Calculated properties

Task: estimate the PET-OMat-S (machine-learned potential) result for tetragonal Ti₂TaMn₃ (P4/mmm).
Answer: formation energy per atom -0.29 eV per atom

Task: estimate the LDA result for orthorhombic NiSi₂P₃ (100) (Imm2) (slab thickness = 7.0 Å) (remark: doubtful).
Answer: DOS within ~0.2 eV of EF 0.172 states/eV per atom

Task: estimate the HSE06 result for rhombohedral BiSbSeTe₂ (R3m).
Answer: computed Eg 0.63 eV

Task: estimate the r2SCAN result for the point defect Hf(Zr) (site 2 of 3) in monoclinic Zr₃Ta₄C₇ (Cm) (substituted fraction x = 1/9).
Answer: substitution energy -0.16 eV

Q: What does r2SCAN give for hexagonal ordered Zr₂CTe₀.₅Se₀.₅ (112̄0) (P6̄m2) (slab thickness = 5.2 Å)?
A: The specific surface energy is 1.81 J/m².

Q: What does HSE06 give for the neutral point defect V(Ge) (site 1 of 2) in orthorhombic RbKZnGe (Amm2) (32-site supercell) (remark: doubtful: a hybrid seldom loses a moment, so this one has probably kept a false state from its start)?
A: The computed maximum bandgap in the neighbourhood of the Fermi energy is 0.300 eV, the computed HOMO-LUMO gap is 0.300 eV, the net spin magnetization integrated over the cell is 0.000 μ_B and the largest atomic spin magnetic moment is 0.000 μ_B.

Q: What does vdW-DF2 give for a sheet of monoclinic GeBiGaTe₄ (C2/m) (1 ML)?
A: The DOS within ~0.2 eV of EF is 0.413 states/eV per atom.

Q: What does PBEsol give for monoclinic V₃Se₄ (110) (C2/m) (slab thickness = 9.6 Å) (remark: not the ground state)?
A: The DOS within ~0.2 eV of EF is 0.595 states/eV per atom, the spin polarisation in the vicinity of the Fermi level is 31.83 % and the largest atomic spin magnetic moment is 1.702 μ_B.

Q: What does HSE06 give for rhombohedral TaVCrC₂ (112̄0) (R3m) (slab thickness = 8.9 Å)?
A: The computed Eg is 0.00 eV.

Q: What does LDA give for tetragonal YScCu (101) (P4/nmm) (slab thickness = 11.1 Å)?
A: The DOS within ~0.2 eV of EF is 1.203 states/eV per atom.

Task: estimate the r2SCAN+SOC result for rhombohedral BaMg₂Ag₂Ga₂ (101̄1) (R3̄m) (slab thickness = 7.8 Å).
Answer: E_vac − EF 3.78 eV

Q: What does r2SCAN give for the neutral point defect V(Ti) (14-fold site) in orthorhombic Ti₄ZnN₂ (Cmcm) (42-atom simulation cell, with respect to the elemental phases)?
A: The E_f is 3.49 eV.

Task: estimate the PET-OMat-S (machine-learned potential) result for hexagonal SrNiCuSi (112̄0) (P6̄m2) (slab thickness = 6.1 Å).
Answer: specific surface energy 1.03 J/m²

Task: estimate the r2SCAN result for the (110) surface of TaRu2Fe (Fm-3m) (4.3 Å film).
Answer: specific surface energy 2.61 J/m²

Task: estimate the LDA result for a (001) film of IrRh₂ (≈11-Å-thick layer).
Answer: E_vac − EF 5.39 eV

Q: What does PBEsol give for the neutral point defect V(Fe) (site 2 of 2) in hexagonal Fe₆GaGe (P6̄m2) (24-site supercell)?
A: The average nearest-neighbor outward relaxation at the defect site is -0.024 Å and the maximum change in position of a host atom is 0.059 Å.

Task: estimate the HISS result for the neutral point defect V(Ni) (6-fold site) in hexagonal CeNi₄B (P6/mmm) (36-site supercell).
Answer: DOS within ~0.4 eV of EF 0.521 states/eV per atom

Q: What does PBEsol+DMFT give for orthorhombic ordered Co₂VSi₁.₅Ge₀.₅ (Amm2)?
A: The max. long-lived d moment (PM state) is 1.379 μ_B, the highest instantaneous on-site magnetic moment of the d electrons is 2.348 μ_B and the mass enhancement factor is 2.162.

Task: estimate the PET-OMat-S (machine-learned potential) result for the neutral point defect V(P) (site 1 of 2) in monoclinic In₇P₂Sb₅ (Cm) (42-atom simulation cell, with respect to the elemental phases).
Answer: E_f 1.78 eV

Q: What does PBEsol give for a neutral Bi vacancy in CaRuBi2O8 (P2/m) (24-atom cell, from the pure elements)?
A: The E_f is 5.66 eV.

Task: estimate the PBEsol result for the point defect Ga(Sn) in orthorhombic ordered Cd₁.₅Zn₀.₅SnO₄ (Imm2) (substituted fraction x = 1/4).
Answer: net spin magnetization integrated over the cell 1 μ_B and largest atomic spin magnetic moment 0.148 μ_B

Q: What does PBEsol+SOC give for AuCu3-type UPb₃ (Pm3̄m) (remark: not the ground state; doubtful)?
A: The net spin moment is 0.45 Bohr magnetons per atom.

Q: What does HSE06 give for the point defect Ga(Al) (next to 12 Sc) in monoclinic Sc₅Al₃ (C2/m) (substituted fraction x = 1/12)?
A: The substitution energy is -0.30 eV.

Q: What does PBEsol give for CaNb2IrPt (Fmm2)?
A: The Debye temperature from elastic constants is 274.8 K.